Calculated properties

Within DFT (r2SCAN), the nickel titanium telluride NiTi2Te4 in C2/m is found to have a Ni-3d N(EF) per eV per Ni atom of 0.51, a Ti-3d N(EF) per eV per Ti atom of 0.99, a Te-5s N(EF) per eV per Te atom of 0.013 and a Te-5p N(EF) per eV per Te atom of 0.16.
Ni5Pt2 intermetallic in C2/m was studied in DFT (r2SCAN), where its Ni-3d N(EF) per eV per Ni atom equals 1.19 and its Pt-5d N(EF) per eV per Pt atom equals 0.47.
the strontium palladium gold antimonide Sr2Pd4AuSb3 in P-4m2 was studied in DFT (r2SCAN), where its Sr-4d N(EF) per eV per Sr atom equals 0.35, its Pd-4d N(EF) per eV per Pd atom equals 0.31, its Au-5d N(EF) per eV per Au atom equals 0.094, its Sb-5s N(EF) per eV per Sb atom equals 0.044 and its Sb-5p N(EF) per eV per Sb atom equals 0.55.
PrCo2Ga intermetallic in P2/m was studied in DFT (r2SCAN), where its Pr-5d N(EF) per eV per Pr atom equals 0.43, its Co-3d N(EF) per eV per Co atom equals 0.39, its Ga-4s N(EF) per eV per Ga atom equals 0.038 and its Ga-4p N(EF) per eV per Ga atom equals 0.24.